Calculated properties

Ag3LiF2 [#164]; DFT-r2SCAN; heat of formation -1.47 eV atom⁻¹
Mg23NaON7F24 [#99]; r2SCAN+rVV10; bulk elastic modulus 118 GPa
nickel metavanadate [#12], (001) face; r2SCAN+U+rVV10; surface energy γ 0.75 J/m^2
LuYSc2O6 [R-3]; DFT-r2SCAN; heat of formation -3.81 eV atom⁻¹